Computed values

HfZrTiS6 (Cm), sheet, 2 layers by rVV10 → VBM depth below vacuum 6.36 eV